Calculated properties

| Formula | Case | Functional | Remark | Result |
|---|---|---|---|---|
| gaseous MoO2ClBr | name: bromochlorodioxomolybdenum | binary-encounter-Bethe (BEB) theory on Hartree-Fock orbitals with an ωB97M-V threshold | not checked against measurements; Hartree-Fock's electronic state may differ from DFT's | electron-impact ionization rate constant (Maxwellian EEDF, Te = 2 eV) 1.5e-16 m³/s; electron-impact ionization rate constant (Maxwellian EEDF, Te = 3 eV) 1.6e-15 m³/s; electron-impact ionization rate constant (Maxwellian EEDF, Te = 5 eV) 1.3e-14 m³/s; electron-impact ionization rate constant (Maxwellian EEDF, Te = 10 eV) 7.6e-14 m³/s |
| O vacancy near the interface of SiO2 deposited on the polar faces of GaN | a-SiO2/GaN(0001) Ga-face, interface 1, 3.6 Å into the a-SiO2, site bonded to 2 Si, EF = E_VBM(GaN), O2 molecule reference | r²SCAN | one site in one model; a nearby site is lower; a lower state of another sort isn't counted; not checked against measurements | defect formation energy E_f for q = +1 4.61 eV |